Simulation summary

- GaN, tungsten interstitial, charge +3, spin 1/2, about Cs symmetry, nucleus: Ga with 4 N at 1.88 to 2.10 Å and 1 Ga at 2.49 Å, 3.75 Å from the atom with the most spin, mean of 2 alike: r2SCAN on HSE06 geometries (remark: the isotropic part lacks core polarization; in a test radical the isotropic part was over 25% off the all-electron value) isotropic hf interaction constant a of ⁶⁹Ga 33.4 MHz, ⁶⁹Ga anisotropic hyperfine parameter b (A∥ = a + 2b) 1.52 MHz